rev-vdW-DF2 predicts that the surface step Ir(CH₂CHCH₂)₃* + H* → Ir(CH₂CHCH₂)₂* + CH₃CHCH₂* on an Ir(211) slab carrying 5.5 preadsorbed H atoms per nm² (periodic surface cell of 1.82 square nanometres) (remark: this method missed its lab check on clean surfaces' barriers; only an estimate, as no saddle converged; the clean surface's cell may differ in width; the clean surface's value is doubtful) has a change in transition-state energy from the clean surface, with both energies relative to the gas of 1.57 eV.
PBEsol ΔSCF on r2SCAN+rVV10 geometries gives a C atom (in C12H30HfN3; bonded to 2 H, N and C; one of 6 alike) of the adsorbed product of the step N-H* + Hf(NEt2)4 → N-Hf(NEt2)3* + HNEt2 on β-Si₃N₄(0001) slab terminated by 6.0 NH₂ and 6.0 NH per square nanometer of surface (adsorbate coverage of 0.67 per nm²) (remark: not checked against measurements; the product may have lower forms) a core-level C 1s binding-energy shift (relative to C bonded to 2 H, N and C in gaseous Hf(NEt2)4, a mean over 8 such atoms) of -1.26 eV.
transition-state theory on rev-vdW-DF2//r2SCAN+rVV10 gives the etch step (*O)3SiF + HF(g) + HF(g) → (*O)2SiF2 + *OH + HF(g) (HF breaking the Si-O back bond, with a second HF as the proton's relay) on amorphous SiO₂ with an OH coverage of 4.1 nm⁻² (Si site, starting bonds (Å): F 1.59, O 1.60, O 1.62, O 1.63, cell 1.45 nm²) (remark: r2SCAN+rVV10 missed its lab check on barriers; a higher saddle may lie on the way; one patch of a glass that a learned potential made; one site of one small amorphous model; the reference surface relaxed to a lower form; the surface is metastable, as it has a lower form) a lg(k/s⁻¹) at 25 °C, reactant already adsorbed of -4.8, a lg(k/s⁻¹) at 250 °C, reactant already adsorbed of 2.3 and a lg(k/s⁻¹) at 600 °C, reactant already adsorbed of 6.1.
ωB97X-D3(BJ) predicts that the gas-phase reaction Pt(CH₃)(OH)(CO)₂ + H₂O → Pt(OH)₂(CO)₂ + CH₄ has a R_Pt–C (reacting bond in reactant 1) of 2.06 Å, a Mayer bond order of the reacting Pt-C bond in the first reactant of 0.90, a first reactant's Hirshfeld charge on platinum of 0.32 e, a r(H-O) for the reacting bond of reactant 2 of 0.96 Å and a Mayer bond order of the reacting H-O bond in the second reactant of 1.00.
DD-PBE0 on HSE06 geometries gives a pair made of a Ca substitutional on Al and a Zn substitutional on Al in wurtzite aluminium nitride (q = +1, S = 3/2, approximate Cs symmetry) (remark: a state with opposed spins is lower; the ground state is unsure) a net unpaired spin on all aluminum atoms combined of 0.00 electrons, a net unpaired spin on all calcium atoms combined of 0.13 electrons, a net unpaired spin on all nitrogen atoms combined of 2.84 electrons and a net unpaired spin on all zinc atoms combined of 0.04 electrons.
LAK on r2SCAN geometries predicts that an O atom (bonded to 2 In and 2 Ga; 2.57 Å from the defect) at interstitial H (charge -1; as a hydroxyl; nearest metals Ga at 2.3 Å, In at 2.7 Å, In at 2.8 Å, In at 3.1 Å and Ga at 3.2 Å) in amorphous InGaZnO_x (In/Ga/Zn molar ratio 2/3/1) (remark: such values missed their lab check; a learned potential made the glass; it may ionize in a larger cell; metals trap two of the electrons, and in HSE06 such forms are almost never as stable as charge +1) has a ¹⁷O quadrupolar coupling constant C_Q of -3.42 MHz.
hybrid DFT (HSE06) predicts that a pair made of an Al substitutional on Ti and a N substitutional on O in anatase (titanium(IV) oxide) (charge +1, spin 1/2, about Cs symmetry, nucleus: Ti with 5 O at 1.87 to 2.02 Å and 1 N at 1.95 Å, 1.95 Å from the atom with the most spin) has a principal value of A(⁴⁷Ti) with the smallest magnitude of 3.78 MHz, an intermediate-magnitude principal value of the ⁴⁷Ti hyperfine tensor of 4.56 MHz, a largest-magnitude principal value of the ⁴⁷Ti hyperfine tensor of 6.17 MHz and a core contribution to A_iso(⁴⁷Ti) of 0.04 MHz.
hybrid DFT (HSE06) predicts that a C adatom with one dangling bond and three Si back-bonds, positioned over a second-layer C, near the 4H-SiC/nitrided SiO₂ interface on the polar faces (0.5 Å into the amorphous SiO2 from interface 1, the Si face, (0001), of 4H-SiC against nitrided SiO2, total charge +1, reaction: C-H → bare C + H in a nearby bond) (remark: one path at one site in one model; a route with other bond changes is lower; the bonds that change differ from those named; an end point may not be fully relaxed; more than one step, with one saddle converged; this method missed its lab check) has an energy of the transition state relative to the neutral passivated site alone and a hole at the valence edge of 4H-SiC of 2.78 eV.
DFT (r2SCAN) gives a Zn atom (bonded to 4 O; 2.44 Å from the defect) at interstitial H (charge -1; as a hydroxyl; nearest metals Zn at 2.4 Å, Zn at 2.4 Å, Zn at 2.5 Å, Zn at 2.6 Å and Ga at 2.7 Å) in amorphous oxide of Ga and Zn in the atomic ratio 1:1 (remark: not checked against measurements; a learned potential made the glass; metals trap two of the electrons; includes a lasting rearrangement of the glass; without the cell's charged background, about 0.2 eV higher per unit of positive charge; with the core hole its sign may differ) an initial-state Zn 1s binding energy relative to the average for zinc in the defect-free film of 0.04 eV and an initial-state Zn 1s core-level binding energy shift relative to the same atom in the defect-free structure of 0.18 eV.
LAK with a full core hole on r2SCAN geometries gives an O atom (neighbours Zn at 2.06 Å (which has 5 O), In at 2.10 Å (6 O), Zn at 2.12 Å (5 O), In at 2.21 Å (6 O)) in InGaZnO₄ (amorphous, quench rate = 270 K/ps) (defect-free, melt-quenched sample 6, broadened by 1 eV, energy scale aligned to the experimental peak of ZnO) (remark: not checked against measurements; a learned potential made the glass) an O K-edge absorption cross section at the 1st of 3 peaks of 0.90 Mb, a σ_abs at O K-edge peak 2 of 3 of 0.88 Mb and a σ_abs at the 3rd of 3 O K-edge peaks of 0.40 Mb.
RPBE//rev-vdW-DF2 predicts that the reaction SiH₂F* → SiHF* + H* on Si-terminated ZrSi₂(021) (axes c < a < b) has an activation energy from the adsorbed reactant of 0.67 eV.
TASK on r2SCAN geometries predicts that AlP (F-43m) at 6.25% S occupancy of the P site (1.5×10²¹ S atoms per cm³) (periodic neutral impurities, r2SCAN lattice of the undoped host, spin-orbit coupling neglected) (remark: not checked against measurements) has a number of conduction-band electrons per donor of 1.
PBE0-D3(BJ)//ωB97X-D3(BJ) predicts that Cl atom loss from gaseous MgCl(NiPr₂) to form Mg(NiPr₂) (remark: not checked against measurements) has a 0 K bond dissociation energy of 4.82 eV.
DFT (r2SCAN) gives 4H-SiC (P63mc) with S on 6.25% of the C sites (3.0×10²¹ cm⁻³) (periodic array of neutral dopants, site beside 4 Si (hexagonal), at the undoped r2SCAN lattice, site symmetry 3m) (remark: not checked against measurements; the structure may be peculiar to so small a cell; another form is close in energy, and other methods may prefer it) an interatomic distance from S averaged over its first nearest neighbors (1NN) of 2.246 Å, a distance from S to its closest neighboring atom of 2.143 Å, a longest bond length around S of 2.280 Å, a displacement of the S atom from its ideal lattice site of 0.07 Å, a mean nearest-neighbour distance at the substitution site in the pristine host of 1.886 Å and a mean Δa/a_0 (free cell) of 1.113 %.
rev-vdW-DF2 predicts that the band of the bend of OH bonded to two Hf (the 3rd highest in wavenumber of 3 such; 3 modes per cell) at the reacting site before the step O-H* + O-HfCl3* → (O)2HfCl2* + HCl (earlier: HfCl4 binds at O-H and loses Cl as HCl; one surface proton had also moved) on hydroxylated m-HfO₂(001) (7.6 μ-OH per nm²) (slab model with a cell area of 1.1 nm²) (remark: such values missed their lab check in r2SCAN+rVV10) has an intensity-weighted centroid of the harmonic frequencies of 737 cm-1.
ωB97X-D3(BJ) predicts that gaseous Ru(PH2)Cp(CO)2 has a net dipole moment of 3.89 D.
r2SCAN+rVV10 predicts that the band of the skeletal bend at N bonded to two C and two Ru (mixed with the rock of CH3 bonded to N; symmetric Ru-N stretch of N bonded to two C and two Ru; the highest in wavenumber of 3 such; one mode per cell) at the reacting site before the step NMe2* + H* → HNMe2 (earlier: HNMe2 dissociates at a bond to H) on clean Ru(0001) surface (slab model with a cell area of 1.0 nm²) (remark: not checked against measurements) has an IR intensity per cell from the dynamic dipole normal to the surface of 0.1 km/mol.
rev-vdW-DF2 gives one Sc atom on suspended single-layer 1H-TaS₂ with one O substituting for S on the upper side (as adsorbed, bottom-side approach) (remark: the same calculation in r2SCAN+rVV10 missed its lab check) an atom height above the monolayer mid-plane of -2.62 Å.
DFT (r2SCAN) gives a vacant O site near the interface of (001)-oriented monoclinic HfO₂ on amorphous SiO₂ (z = 6.2 Å into amorphous SiO₂, with z = 0 at interface 1) (remark: one site in one model; includes a wider rearrangement of the stack; the same calculation in HSE06 missed its lab check) an E(+2/0) − E_v, m-HfO₂ of 1.45 eV.
hybrid DFT (HSE06) predicts that O interstitial near the amorphous HfO₂/amorphous InGa₃Zn₂O₈ interface (0.0 Å into the amorphous HfO2 from interface 2, bonded to 2 O at charge +2, bonded to 2 Hf + 1 In + 1 Zn at charge -2, Fermi level at the VBM of amorphous InGa3Zn2O8, against O2 molecules) (remark: one site in one model; its depth differs with its charge; not checked against measurements) has an E_f (q = +2) of -0.80 eV and an E_f (q = +1) of -0.41 eV.
ωB97M-V/SMD//B3LYP-D4 predicts that H₃O⁺-assisted cleavage of the Si–O bond by H₃PO₄ in water for the Si(OH)₂F-OSiH₃ cluster model of SiO₂ (3 extra explicit H2O, [preassociated etchant] = 1 M, associative mechanism) (remark: this method missed its lab check) has an activation free energy at 25 °C (largest rise from the reactants or any earlier minimum) of 73.3 kJ/mol and a log10 k (Eyring, per bond, k in s⁻¹, 25 °C, 1 M preassociated etchant) of -0.1.
hybrid DFT (HSE06) gives C on O's site with added H near the interface of amorphous HfO2 on amorphous InGaZnO4 (3.1 Å into the amorphous InGaZnO4 from interface 1) (remark: one site in one model; includes a wider rearrangement of the stack; an unsure charge correction; the passivant doesn't stay bonded at the defect; its depth differs with its charge; not checked against measurements) a reaction energy of passivation with H₂ as the atomic reservoir, E_F at midgap of amorphous InGaZnO₄ (negative if exothermic) of -2.31 eV.
HSE06 on r2SCAN geometries predicts that an In atom (bonded to 6 O; 3.84 Å from the defect) at an O vacancy with one H 2.7 Å away (charge -1; as H on metal; the missing O was bonded to 3 In; the metals nearest to the vacant site are Ga at 1.6 Å, In at 2.1 Å, In at 2.1 Å, In at 2.2 Å and In at 3.9 Å) in amorphous InGaZnO_x (In/Ga/Zn molar ratio 10/1/1) (remark: such values missed their lab check, which had only other elements; a learned potential made the glass; it may ionize in a larger cell; metals trap two of the electrons, and in HSE06 such forms are almost never as stable as charge +1) has a C_Q(¹¹⁵In) of 183 MHz.
hybrid DFT (HSE06) gives scandium substituting for aluminum near the interface of amorphous Al₂O₃ on amorphous InGaZnO₄ (a-Al₂O₃ side, 0.5 Å from interface 2, site with 4 O nearest neighbors) (remark: one site in one model) a total spin moment in charge state 0 of 0.00 μ_B, a Sc–O bond length, the shortest bond of the Sc atom, in charge state 0 of 1.908 Å and an intrinsic atomic orbital (IAO) partial charge of Sc in charge state 0 of 1.37 e.